Computed values

When NbNi2Rh (100) (space group #59) (d_slab = 8.5 Å) is calculated with DFT-PBEsol, the work function Φ is 5.06 eV.

When a neutral Zn-on-Si antisite (site 1 of 3) in La2Rh3ZnSi4 (space group P-4m2) (40-atom cell, from the pure elements) is calculated with DFT-HSE06 (remark: doubtful: it includes the strain energy of another functional's geometry), the defect formation energy is 1.16 eV.

We ran SOGGA on Cu substituting for Zn in Zn2Sn2PSb3 (space group C2) (1 in 8) (remark: doubtful: it includes the strain energy of another functional's geometry) and found that its substitution energy is 0.39 eV.

When F6RaW (11-20) (space group #166) (d_slab = 3.8 Å) is calculated with r2SCAN+SOC, the ionization energy is 3.41 eV.